First-principles data

r2SCAN+rVV10 run on I41/amd TiO₂ (anatase) as a freestanding (101) slab 6 cation layers thick, 2×1 cell, bare, Ta–N codoped (1 Ta for Ti, 1 N for O) per 39 Å² cell, dopants in the outermost cation layer (remark: not checked against measurements) finished: solution energy (taking up monoclinic TaON and giving off rutile TiO2) = 0.233 eV per Ta, vacuum-level step change ΔΔE_vac (doped minus undoped, dopant side minus opposite side) = -0.08 eV